First-principles data

r2SCAN+D3(BJ) predicts that VTaCS2 (P3m1) has a density of states within about 0.2 eV of the Fermi level of 0.292 states/eV per atom.
DFT (PBEsol) predicts that yttrium hexaboride (Pm-3m) (+3% uniaxial strain along [111]) has a density of states within about 0.2 eV of the Fermi level of 0.118 states/eV per atom, an energy relative to the unstrained cell of 2.215 meV/atom and a uniaxial stress, positive in tension of 2.300 GPa.
DFT (PBEsol) gives IrPt2Cu3 (Pmmm) a density of states within about 0.2 eV of the Fermi level of 0.748 states/eV per atom, a shear modulus (Hill average) of 73.92 GPa, a Young's modulus (Hill average) of 200.9 GPa, a Poisson's ratio (Hill average) of 0.359, a longitudinal speed of sound in a polycrystal of 4.551 km/s and a transverse speed of sound in a polycrystal of 2.136 km/s.
DFT (r2SCAN) predicts that Mg2ZrAu (I4/mmm) (on the lattice of Mg2ZrCu) has a density of states within about 0.2 eV of the Fermi level of 0.588 states/eV per atom.
DFT (PBEsol) predicts that AuCuS (Cmcm) has a density of states within about 0.2 eV of the Fermi level of 0.074 states/eV per atom.
AM05 predicts that Y2Ni4In3 (P-3m1) (on the lattice of Y2Pd4In3) has a density of states within about 0.2 eV of the Fermi level of 0.746 states/eV per atom.
DFT (r2SCAN) predicts that ScPtCuIn (F-43m) has a density of states within about 0.2 eV of the Fermi level of 0.493 states/eV per atom and a mean Fermi velocity of 5.940 10⁵ m/s.
r2SCAN+SOC gives CrFe3 (P63/mmc) (remark: doubtful) a density of states within about 0.2 eV of the Fermi level of 0.935 states/eV per atom, a largest spin moment on one atom of 2.505 μB and a largest orbital moment on one atom, in size of 0.047 μB.
DFT (LDA) predicts that NbAl4 (I4/m) has a density of states within about 0.2 eV of the Fermi level of 0.542 states/eV per atom.
DFT (r2SCAN) gives Sc2FeTl4Sn2 (I4/mmm) (on the lattice of Sc2FeAl4Sn2) a density of states within about 0.2 eV of the Fermi level of 0.378 states/eV per atom, an elastic constant C11 of 242.8 GPa, an elastic constant C12 of 113.1 GPa, an elastic constant C13 of 150.0 GPa, an elastic constant C33 of 298.1 GPa and an elastic constant C44 of -83.34 GPa.
DFT (r2SCAN) predicts that MgLi3 (Pm-3m) has a density of states within about 0.2 eV of the Fermi level of 0.443 states/eV per atom.
DFT (LDA) gives HfNbAg (I4mm) a density of states within about 0.2 eV of the Fermi level of 0.689 states/eV per atom and a mean Fermi velocity of 4.002 10⁵ m/s.